Computed values

At the DFT-r2SCAN level, ordered In₀.₅Al₀.₂₅Ga₀.₂₅P₀.₅Sb₀.₅ (space group Cm, no. 8) (-2.4% biaxial strain in the (010) plane) (remark: without LO-TO splitting) shows a top zone-centre optical mode of 370 cm-1. According to DFT-HSE06, SnZrCa₂N₄ (space group P2/m, no. 10) (at 6 GPa) (remark: without LO-TO splitting) has a top zone-centre optical mode of 658 cm-1. According to DFT-PBEsol, palladium(II) selenate (space group C2/c, no. 15) (remark: without LO-TO splitting) has a top zone-centre optical mode of 794 cm-1. At the PET-OMat-S (machine-learned potential) level, Al₂CuMn (space group P4/mmm, no. 123) (remark: doubtful: it relaxed to a cell whose proportions differ from the given one's by over 8%; without LO-TO splitting) shows a top zone-centre optical mode of 362 cm-1. At the DFT-PBEsol level, Be2Si2P3Sb (space group C2) (remark: without LO-TO splitting) shows a top zone-centre optical mode of 592 cm-1. According to DFT-r2SCAN, Co₂CeMgP₂ (space group P3̄m1, no. 164) (remark: without LO-TO splitting) has a top zone-centre optical mode of 413 cm-1. At the optB88-vdW level, CdLiPTe₄ (space group I4̄, no. 82) (-2.4% uniaxial strain along [110]) (remark: without LO-TO splitting) shows a top zone-centre optical mode of 332 cm-1. At the AM05 level, antiperovskite PbSr₃O (space group Pm3̄m, no. 221) (-1% biaxial strain in the (110) plane) (remark: without LO-TO splitting) shows a top zone-centre optical mode of 269 cm-1.